Calculated properties

Compound, Symmetry, Case, Theory, Cell volume per atom [Å³ per atom]
NeY3Ni19B10, C2/m, no spin, DFT-r2SCAN, 10.1